DFT results

When orthorhombic Sr₃Pd₂Bi₃ in Cmcm is calculated with r2SCAN+rVV10, the E_f is -0.9 eV atom⁻¹.
When C6H7BrO4 in P21 is calculated with r2SCAN+rVV10, the E_f is -0.5 eV atom⁻¹.
When tetragonal Hf₂TiNi₂ in P4/mbm is calculated with r2SCAN, the E_f is -0.3 eV atom⁻¹.
We ran r2SCAN+rVV10 on trigonal RbCaNdCl₆ in P3̄1c and found that its E_f is -2.6 eV atom⁻¹.
We ran r2SCAN on EuB2S4 in P21/c and found that its E_f is -1.1 eV atom⁻¹.
When orthorhombic CsEuZnTe₃ in Cmcm is calculated with r2SCAN+rVV10, the E_f is -1.2 eV atom⁻¹.
We ran r2SCAN+rVV10 on orthorhombic C₂H₂Cl₄ in P2₁2₁2₁ and found that its E_f is -0.3 eV atom⁻¹.
When orthorhombic Sc₆PdAu₅ in Cmmm is calculated with r2SCAN, the E_f is -0.9 eV atom⁻¹.
When orthorhombic La₃MnSi₂ in Pnma is calculated with r2SCAN, the E_f is -0.6 eV atom⁻¹.
We ran r2SCAN+rVV10 on monoclinic La₄CSe₃ in P2/c and found that its E_f is -1.8 eV atom⁻¹.
When Rb2CoMnBr6 in P-1 is calculated with r2SCAN+U+rVV10, the E_f is -1.4 eV atom⁻¹.
We ran r2SCAN on tetragonal Fe₄Ni₁₅Ge in P4/mmm and found that its E_f is -0.1 eV atom⁻¹.